When a Si atom (in Cl5Si2; bonded to 2 Cl and Si, and to O of the surface) of the adsorbed product of the step O-H* + Si2Cl6 → O-Si(SiCl3)Cl2* + HCl (SiCl3 = trichlorosilyl) on amorphous SiO2 with 4.1 OH per nm² (coverage 0.69 per nm²) is calculated with PBEsol ΔSCF on r2SCAN+rVV10 geometries (remark: its lab check passed, but had no case like this; one small patch, and a learned potential made the glass; the surface is metastable, as it has a lower form; the product may have lower forms), the Si 2p3/2 core ionization energy (relative to the vacuum level of the surface with no adsorbate, calibrated using one experimental peak) is 108.39 eV and the ΔBE(Si 2p3/2) vs. the substrate peak is -0.20 eV. When a surface Si atom (bonded to 3 Si, and to Cl of the adsorbate; 0.4 Å below the adsorbate-free surface's top heavy atom; one of 2 alike) beside reacted TaCl5 (split into Cl4Ta (on Si) and Cl (on Si)) on clean Si(100)-p(2×2) surface with asymmetric dimers (coverage 0.85 × 10¹⁴ cm⁻²) is calculated with HSE06 ΔSCF on r2SCAN+rVV10 geometries (remark: its lab check passed, but had no case like this; other products may be lower), the Si 2p3/2 core ionization energy (relative to the vacuum level of the surface with no adsorbate, calibrated using one experimental peak) is 105.20 eV and the ΔBE(Si 2p3/2) vs. the substrate peak is 0.90 eV. When a surface Si atom (bonded to 3 Co and 2 Si, and to C and W of the adsorbate; 0.1 Å below the adsorbate-free surface's top heavy atom) beside intact adsorbed W(CO)6 on adsorbate-free CoSi2(111) cut to expose an intact Si-Co-Si sandwich layer (coverage 0.91 × 10¹⁴ cm⁻²) is calculated with PBEsol ΔSCF on r2SCAN+rVV10 geometries (remark: its lab check passed, but had no case like this; partly dissociated, with a bond stretched by over 18%; at best metastable, as a reacted form is lower), the Si 2p3/2 XPS peak position on a Fermi-referenced binding-energy scale calibrated with one measured line is 99.52 eV and the ΔBE(Si 2p3/2) vs. the substrate peak is -0.06 eV. When a surface Si atom (bonded to 4 Ni and Si, and to N of the adsorbate; 0.1 Å above the adsorbate-free surface's top heavy atom) beside intact adsorbed SiH(NMe2)3 on NiSi(010) (clean surface, Pnma indexing, b = shortest axis) (coverage 0.89 × 10¹⁴ cm⁻²) is calculated with PBEsol ΔSCF on r2SCAN+rVV10 geometries (remark: its lab check passed, but had no case like this; the thin slab distorts; the surface is metastable, as it has a lower form; at best metastable, as a reacted form is lower), the Si 2p3/2 XPS peak position on a Fermi-referenced binding-energy scale calibrated with one measured line is 100.21 eV and the ΔBE(Si 2p3/2) vs. the substrate peak is 0.44 eV. We ran PBEsol ΔSCF on r2SCAN+rVV10 geometries on a surface Si atom (bonded to 4 Ti, and to Si of the adsorbate; 0.1 Å above the adsorbate-free surface's top heavy atom) beside reacted SiHMe3 (split into C3H9Si (on Si and Ti) and H (on Si and Ti)) on clean C54-TiSi2(001) slab (coverage 0.64 × 10¹⁴ cm⁻²) (remark: its lab check passed, but had no case like this; the thin slab distorts; the surface is metastable, as it has a lower form; other products may be lower) and found that its Si 2p3/2 XPS peak position on a Fermi-referenced binding-energy scale calibrated with one measured line is 99.35 eV and its ΔBE(Si 2p3/2) vs. the substrate peak is 0.19 eV. When a Si atom (in C4H11NSi; bonded to 2 C and N, and to N of the surface) of reacted SiMe3(NMe2) (split into C4H11NSi (on N and Si), H (on N) and CH3 (on Si)) on bare β-Si3N4 (0001) surface (coverage 0.67 × 10¹⁴ cm⁻²) is calculated with r2SCAN ΔSCF on r2SCAN+rVV10 geometries (remark: its lab check passed, but had no case like this; the surface is metastable, as it has a lower form; other products may be lower), the Si 2p3/2 core ionization energy (relative to the vacuum level of the surface with no adsorbate, calibrated using one experimental peak) is 107.78 eV, the ΔBE(Si 2p3/2) vs. the substrate peak is 0.97 eV, the initial-state contribution to the substrate-referenced silicon 2p3/2 binding-energy shift is 1.00 eV and the screening component of the substrate-referenced silicon 2p3/2 binding-energy shift is -0.03 eV.